formula, space group, functional, result
CuHg₂AlTeS₃, P1, HSE06 hybrid DFT, electron band mass 0.14 m_0
CaAg₄Sb₂, R3̄m, MACE-MPA-0 (machine-learned potential), bulk modulus B 49 GPa